Calculated properties

Crystal	System	Method	Remark	Thermochemical threshold Eth(0 K) [eV]
the gas-phase dissociative ionization e⁻ + SbHF → SbH⁺ + F + 2 e⁻	-	B2GP-PLYP-D3(BJ)//ωB97X-D3(BJ)	not checked against measurements	12.76
reaction Ir(SiH3)(CO)2(g) + e⁻ → Ir(CO)2⁻(g) + SiH3(g)	-	r²SCAN-D4//ωB97X-D3(BJ)	not checked against measurements	0.61
gas-phase dissociative ionization e⁻ + SiF(NHMe) → Si(NHMe)⁺ + F + 2 e⁻	-	r²SCAN-D4//ωB97X-D3(BJ)	not checked against measurements	13.02
the gas-phase dissociative electron attachment e⁻ + MgCpBr → MgCp + Br⁻	-	r²SCAN-D4//ωB97X-D3(BJ)	not checked against measurements	0.93
dissociative electron capture by TaCl(NH2) in the gas phase giving TaCl + NH2⁻	-	PBE0-D3(BJ)//ωB97X-D3(BJ)	not checked against measurements; a ground state's spin is unsure	4.11
gas-phase dissociative ionization e⁻ + AlMe2I → AlMe2 + I⁺ + 2 e⁻	-	CCSD(T)//ωB97X-D3(BJ)	not checked against measurements	13.99
the gas-phase ion-pair formation e⁻ + GaCl2(NSi2H6) → GaCl(NSi2H6)⁺ + Cl⁻ + e⁻	-	CCSD(T)//ωB97X-D3(BJ)	not checked against measurements	8.07
gas-phase dissociative electron attachment e⁻ + CoCl2(NHMe2) → CoCl(NHMe2)⁻ (as loosely held pieces) + Cl	-	PBE0-D3(BJ)//ωB97X-D3(BJ)	not checked against measurements	3.78
dissociative attachment (e + LaS → La + S⁻, gas phase)	-	r²SCAN-D4//ωB97X-D3(BJ)	not checked against measurements; includes a large, rough spin-orbit shift; an atom's spin-orbit lowering may be too small	3.58
dissociative electron attachment to gas-phase CClBr2I yielding I⁻ and CClBr2	-	ωB97M-V//ωB97X-D3(BJ)	not checked against measurements	-1.34
dissociative electron attachment to gas-phase WF4Cl2 yielding Cl⁻ and WF4Cl	-	ωB97M-V//ωB97X-D3(BJ)	not checked against measurements	-0.83
gas-phase dissociative ionization e⁻ + Zn(SiMe3) → Zn⁺ + SiMe3 + 2 e⁻	-	r²SCAN-D4//ωB97X-D3(BJ)	not checked against measurements	10.08
gas-phase ion-pair formation e⁻ + CuCp(OH2) → CuCp⁻ + H2O⁺ + e⁻	-	ωB97M-V//ωB97X-D3(BJ)	not checked against measurements; a structure keeps a stray imaginary mode	12.59
gas-phase ion-pair formation e⁻ + AlMe2(NCO) → AlMe2⁺ + NCO⁻ + e⁻	-	r²SCAN-D4//ωB97X-D3(BJ)	not checked against measurements	8.19
SbHBr⁺ formation from gas-phase SbH2Br (e⁻ + SbH2Br → SbHBr⁺ + H + 2e⁻)	-	ωB97M-V//ωB97X-D3(BJ)	not checked against measurements	11.00
formation of the SbH2⁺/SH⁻ ion pair in electron collisions with free SbH2(SH) molecules	-	PBE0-D3(BJ)//ωB97X-D3(BJ)	not checked against measurements	9.07
the gas-phase dissociative ionization e⁻ + GeCl3(NCO) → GeCl3 + NCO⁺ + 2 e⁻	-	r²SCAN-D4//ωB97X-D3(BJ)	not checked against measurements	15.41
dissociative electron capture by ZrH3(SH) in the gas phase giving ZrH3 + SH⁻	-	PBE0-D3(BJ)//ωB97X-D3(BJ)	not checked against measurements	1.80
CrO⁺ formation from gas-phase CrOBr (e⁻ + CrOBr → CrO⁺ + Br + 2e⁻)	-	r²SCAN-D4//ωB97X-D3(BJ)	not checked against measurements	12.22
the gas-phase ion-pair formation e⁻ + RhOI2 → RhOI⁺ + I⁻ + e⁻	-	PBE0-D3(BJ)//ωB97X-D3(BJ)	not checked against measurements; a ground state's spin is unsure	8.12
the gas-phase ion-pair formation e⁻ + MnF3 → MnF2⁺ + F⁻ + e⁻	-	CCSD(T)//ωB97X-D3(BJ)	not checked against measurements	11.05
gas-phase ion-pair formation e⁻ + HNMe2 → NMe2⁺ + H⁻ + e⁻	parent molecule: dimethylamine	PBE0-D3(BJ)//ωB97X-D3(BJ)	not checked against measurements; a ground state's spin is unsure; the ion is taken intact, though it has a lower isomer	11.88
Ru⁺ + NH2 + 2e⁻ product channel in the electron ionization of gas-phase Ru(NH2)	-	r²SCAN-D4//ωB97X-D3(BJ)	not checked against measurements; an atom's spin-orbit lowering may be too small	10.20
the gas-phase dissociative ionization e⁻ + ZrOCl2 → ZrOCl⁺ + Cl + 2 e⁻	-	PBE0-D3(BJ)//ωB97X-D3(BJ)	not checked against measurements	12.20
gas-phase dissociative electron attachment e⁻ + W(NtBu)(NMe2)2 → W(NMe2)2 + NtBu⁻	-	ωB97M-V//ωB97X-D3(BJ)	not checked against measurements; a ground state's spin is unsure	5.39
gas-phase dissociative electron attachment e⁻ + Al(tBu)Cl2 → Al(tBu)Cl + Cl⁻	-	ωB97M-V//ωB97X-D3(BJ)	not checked against measurements	1.53
the gas-phase dissociative ionization e⁻ + Mo(CO)3(CNMe) → Mo(CO)3 + CNMe⁺ + 2 e⁻	CNMe: methyl isocyanide	PBE0-D3(BJ)//ωB97X-D3(BJ)	not checked against measurements	13.04
reaction B(SiH3)Cl2(g) + e⁻ → BCl2⁻(g) + SiH3(g)	-	ωB97M-V//ωB97X-D3(BJ)	not checked against measurements	2.32
the gas-phase dissociative ionization e⁻ + Nb(NtBu)Cl3 → NbCl3⁺ + NtBu + 2 e⁻	-	r²SCAN-D4//ωB97X-D3(BJ)	not checked against measurements	13.44
ion-pair production in the gas phase (e + RuH2Cl2 → RuHCl2⁺ + H⁻ + e)	-	r²SCAN-D4//ωB97X-D3(BJ)	not checked against measurements	11.31
the gas-phase ion-pair formation e⁻ + MoCp(allyl) → Mo(allyl)⁺ + Cp⁻ + e⁻	-	ωB97M-V//ωB97X-D3(BJ)	not checked against measurements; a ground state's spin is unsure	8.51
gas-phase dissociative ionization e⁻ + ZnMeI → ZnMe + I⁺ + 2 e⁻	-	PBE0-D3(BJ)//ωB97X-D3(BJ)	not checked against measurements	13.82